Computed values

DFT-r2SCAN predicts that He trapped at a vacancy of N in cubic WN in Pm$\bar{3}$m, #221 (helium with 5 N in its first coordination shell) (remark: not checked against measurements; a site further from the vacancy may bind it more) has an E$_b$ of interstitial He to the vacancy (no ZPE, E$_b$ > 0 for attraction) of 0.05 eV and a ZPE-corrected binding energy of interstitial helium to the vacancy (positive for attraction) of 0.06 eV.